First-principles data

Q: What does r²SCAN+rVV10 give for CaGe$_{2}$O$_{5}$ (space group No. 2)?
A: The net magnetic moment is 0.00 μB per atom.

Task: estimate the r²SCAN+U result for Mg$_{4}$Co$_{3}$Al$_{2}$Sn$_{3}$O$_{16}$ (space group No. 8).
Answer: bulk modulus 136 GPa

Task: estimate the DFT (r2SCAN) result for the Hf$_{3}$Sn(30-31) surface (space group No. 194).
Answer: work function 4.05 eV

Task: estimate the DFT (r2SCAN) result for the Sc$_{2}$MoO$_{6}$(10-10) surface (space group No. 150).
Answer: surface energy 1.07 J/m²

Q: What does DFT (r2SCAN) give for YRu2Si2 (space group I4/mmm)?
A: The logarithmic mean energy of the phonons that couple in r2SCAN is 21.3 meV and the product of λ and the phonons' mean square energy in r2SCAN is 213 meV².

Task: estimate the HSEsol result for ordered CdSe$_{0.5}$S$_{0.5}$ (space group No. 156) (remark: without LO-TO splitting).
Answer: highest zone-center phonon frequency 271 cm⁻¹

Task: estimate the DFT (r2SCAN) result for the lacunar spinel AlMo$_{4}$S$_{8}$(100) surface (space group No. 216).
Answer: surface energy 0.47 J/m²

Task: estimate the r²SCAN with the gap of HSE06, with independent particles result for pyrochlore Lu$_{2}$Ru$_{2}$O$_{7}$.
Answer: film's extinction coefficient k at 193 nm 0.86, film's refractive index n at 193 nm 2.32 and thickness for an optical density of 3 at 193 nm 121 nm

Q: What does DFT (r2SCAN) give for SrNi$_{2}$Al$_{5}$ (space group No. 71)?
A: The bulk modulus is 84 GPa.

Q: What does DFT (r2SCAN) give for niobium(II) sulfide (space group No. 187)?
A: The width of the clear window above the lowest plasmon is 0.00 eV, the width of the hyperbolic range of photon energy is 0.00 eV, the chroma C* is 10, the lightness L* is 69, the redness a* is -5 and the yellowness b* is -9.

Q: What does Boltzmann equation in the hybrid HSE06 give for Cu$_{2}$HgSnSe$_{3}$S (space group No. 8) (temperature: 300)?
A: The mean width of the phonons, as a share of their frequency, at 300 K by the Boltzmann equation in HSE06 is 4.96 % and the share of the lattice thermal conductivity that is tunnelling between modes at 300 K by the Boltzmann equation in HSE06 is 4.15 %.

Q: What does DFT (r2SCAN) give for the Ba$_{3}$Ti$_{3}$O$_{8}$(010) surface (space group No. 12)?
A: The surface energy is 0.98 J/m².

Q: What does DFT (r2SCAN) give for Ra2MgO3 (space group Immm)?
A: The electronic permittivity is 4.08.

Task: estimate the r²SCANh result for LiLa$_{3}$Ti$_{2}$O$_{9}$ (space group No. 14).
Answer: volume 12.1 Å³ per atom

Q: What does PBE0 give for CaRh$_{2}$O$_{4}$ (space group No. 62)?
A: The theoretical band gap is 3.55 eV.

Task: estimate the derived from AMSET without the carriers' screening of phonons (r²SCAN's bands fitted to HSE06's, with spin-orbit coupling), and from the phonons' Boltzmann equation (r²SCAN) result for ordered Mg$_{0.8}$Zn$_{0.2}$Se (space group No. 36) (temperature: 300).
Answer: peak figure of merit with holes at 900 K for the lattice scaled from 300 K 0.112

Task: estimate the hybrid DFT (HSE06) result for strontium hexaluminate (space group No. 186).
Answer: theoretical least direct gap 6.54 eV and theoretical band gap with spin-orbit coupling 6.54 eV
As measured, SrAl12O19 (magnetoplumbite, P63/mmc) has a band gap of 7.6 eV (approximate).

Task: estimate the hybrid DFT (HSE06) result for potassium metatitanate (space group No. 63) (remark: without LO-TO splitting).
Answer: highest zone-center phonon frequency 836 cm⁻¹

Task: estimate the r²SCAN+rVV10 result for InTe$_{2}$ (space group No. 63).
Answer: volume 30.8 Å³ per atom

Task: estimate the DFT (r2SCAN) result for the yttrium sesquitelluride(103) surface (space group No. 70).
Answer: surface energy 0.39 J/m²

Q: What does DFT (r2SCAN) give for In$_{5}$SnSb$_{3}$Te (space group No. 1)?
A: The density is 5.51 g/cm³, the energy above competing phases is 5 meV/atom and the cohesive energy is 2.76 eV/atom.

Q: What does r²SCAN+rVV10 give for the (21-30) surface of wurtzite ZnSe (space group P63mc)?
A: The surface energy is 0.52 J/m².
Measurements on ZnSe (F-43m) find a surface energy of 0.6 J/m² ((110) face, fracture energy, fracture experiments).

Task: estimate the r²SCAN+rVV10, for the best-conducting or the mean polarisation result for Ti$_{5}$Mo$_{3}$ (space group No. 25) (remark: above a zero of ε1 at 2.93 eV that is too damped to count).
Answer: energy of the lowest plasmon for the best-conducting or the mean polarisation 11.19 eV

Q: What does DFT (PBEsol) give for Bi$_{24}$V$_{2}$O$_{41}$ (space group No. 16)?
A: The largest coupling of a shear thickness vibration is 2.9 %, the largest transverse coefficient e31,f of a clamped film is 0.77 C/m² and the largest harvesting figure e31,f²/ε is 1.6 GPa.